Simulation summary

According to r2SCAN+rVV10, an O atom (in C4H11O3Si; bonded to C and Si) of the adsorbed product of the step O-Si(OEt)3* + H2O → O-Si(OH)(OEt)2* + EtOH (earlier: Si(OEt)4 binds at O-H and loses OEt as EtOH) on a-SiO₂ functionalized with OH at 4.1 groups/nm² (areal coverage of 0.69 per square nanometer) (remark: one small patch, and a learned potential made the glass; the surface is metastable, as it has a lower form; the product may have lower forms) has an O-C bond distance of 1.43 Å, an O-Si bond distance of 1.61 Å and a height z (z = 0 at the top heavy atom of the adsorbate-free surface) of 2.0 Å.